Calculated properties

Crystal  Symmetry  Theory  Result  measured
Ni2Zn2Ge  P-3m1  r²SCAN  density ρ 7.927 g/cc; ⟨dNN⟩ 2.411 Å; lattice parameter along the a axis 3.946 Å; c-axis lattice parameter 4.984 Å; ⟨dNN⟩ (Ni site, 11-fold coordination) 2.517 Å  -
cubic Rb₂SrCdCl₆  Fm3̄m  r²SCAN  density ρ 3.042 g/cc; ⟨dNN⟩ 2.873 Å; lattice parameter along the a axis 10.84 Å; ⟨dNN⟩ (Rb site, 12-fold coordination) 3.835 Å  -
trigonal Ti₂GeSSe₅  P3m1  r²SCAN+rVV10  density ρ 5.041 g/cc; ⟨dNN⟩ 2.523 Å; lattice parameter along the a axis 3.529 Å; ⟨dNN⟩ (Ti site, 6-fold coordination) 2.547 Å  -
tetragonal Cu₈Ga  I4/mmm  r²SCAN  density ρ 9.072 g/cc; ⟨dNN⟩ 2.530 Å; lattice parameter along the a axis 7.643 Å; c-axis lattice parameter 3.623 Å; ⟨dNN⟩ (Ga site, 12-fold coordination) 2.564 Å  -
orthorhombic Ge₃SiO₈  Immm  r²SCAN  density ρ 5.803 g/cc; ⟨dNN⟩ 1.825 Å; lattice parameter along the a axis 5.642 Å; unit-cell edge length b 6.150 Å; c-axis lattice parameter 6.168 Å; ⟨dNN⟩ (Ge site, 6-fold coordination) 1.880 Å  -
orthorhombic Hf₂AgNi  Amm2  r²SCAN  density ρ 12.11 g/cc; ⟨dNN⟩ 2.673 Å; lattice parameter along the a axis 4.253 Å; unit-cell edge length b 3.264 Å; c-axis lattice parameter 10.35 Å; ⟨dNN⟩ (Ag site, 9-fold coordination) 2.802 Å  -
orthorhombic Rb₂PtTe₂  Immm  r²SCAN  density ρ 5.824 g/cc; ⟨dNN⟩ 3.056 Å; lattice parameter along the a axis 4.018 Å; unit-cell edge length b 8.181 Å; c-axis lattice parameter 10.78 Å; ⟨dNN⟩ (Te site, 2-fold coordination) 2.660 Å  -
hexagonal CaGa₂Si₂  P6₃/mmc  GGA-PBEsol  density ρ 3.848 g/cc; ⟨dNN⟩ 2.599 Å; lattice parameter along the a axis 4.258 Å; c-axis lattice parameter 12.95 Å; ⟨dNN⟩ (Ga site, 4-fold coordination) 2.501 Å  -
monoclinic InAlSSe  Pm  HSE06+D3  density ρ 4.027 g/cc; ⟨dNN⟩ 2.426 Å; lattice parameter along the a axis 6.594 Å; unit-cell edge length b 3.791 Å; c-axis lattice parameter 8.661 Å; β (conventional cell) 105.6 deg  -
triclinic Sn₅PbSi₄Ge₂  P1  r²SCAN  density ρ 5.241 g/cc; ⟨dNN⟩ 2.519 Å; lattice parameter along the a axis 7.405 Å; unit-cell edge length b 7.409 Å; c-axis lattice parameter 7.459 Å; mean nearest-neighbour (NN) distance of tin for a coordination number of 4 2.702 Å  -
orthorhombic Al₄HfTiO₁₀  Amm2  r²SCAN  density ρ 4.844 g/cc; ⟨dNN⟩ 1.863 Å; lattice parameter along the a axis 9.951 Å; unit-cell edge length b 3.609 Å; c-axis lattice parameter 9.437 Å; mean nearest-neighbour (NN) distance of titanium for a coordination number of 6 1.979 Å  -
Sr3CaAg8  Cm  r²SCAN  density ρ 6.475 g/cc; ⟨dNN⟩ 2.943 Å; lattice parameter along the a axis 9.504 Å; unit-cell edge length b 7.623 Å; c-axis lattice parameter 9.484 Å; β (conventional cell) 119.5 deg  -
tetragonal LiO₄Cl  I4̄2m  r²SCAN  density ρ 2.561 g/cc; ⟨dNN⟩ 1.544 Å; lattice parameter along the a axis 4.300 Å; c-axis lattice parameter 7.460 Å; ⟨dNN⟩ (Li site, 8-fold coordination) 2.541 Å  LiO4Cl (orthorhombic, Pnma): density = 2.43 g/cm³ (293 K)
tetragonal CdCu₄O₅  I4̄m2  GGA-PBEsol  density ρ 6.236 g/cc; ⟨dNN⟩ 1.955 Å; lattice parameter along the a axis 3.274 Å; c-axis lattice parameter 22.19 Å; ⟨dNN⟩ (Cu site, 4-fold coordination) 1.933 Å  -
triclinic NbN₂F₄  P1̄  rVV10  density ρ 2.805 g/cc; ⟨dNN⟩ 1.724 Å; lattice parameter along the a axis 3.457 Å; unit-cell edge length b 4.542 Å; c-axis lattice parameter 7.439 Å; ⟨dNN⟩ (Nb site, 6-fold coordination) 2.026 Å  -
HfS2  C2/m  r²SCAN  density ρ 5.950 g/cc; ⟨dNN⟩ 2.519 Å; lattice parameter along the a axis 18.68 Å; unit-cell edge length b 3.678 Å; c-axis lattice parameter 5.915 Å; β (conventional cell) 90.42 deg  HfS2 (hexagonal, P-3m1): density = 6 g/cm³